DFT results

We ran r2SCAN on orthorhombic V2Te2O9 (Fdd2, #43) and found that its switching energy barrier ΔE (upper limit) is 281 meV per atom, its polar well depth ΔE per atom (upper bound) is 281 meV per atom, its upper limit of the intrinsic coercive field is 53.7 MV/cm and its nonpolar reference energy per atom above the polar state is 281 meV per atom.
We ran r2SCAN on trigonal BiAlRhO6 (P-31c, #163) and found that its F_vib including zero-point energy at 50 K is 71 meV per atom, its F_vib including zero-point energy at 100 K is 70 meV per atom, its F_vib including zero-point energy at 200 K is 62 meV per atom, its F_vib including zero-point energy at 298 K is 48 meV per atom, its F_vib including zero-point energy at 600 K is -30 meV per atom and its F_vib including zero-point energy at 1000 K is -189 meV per atom.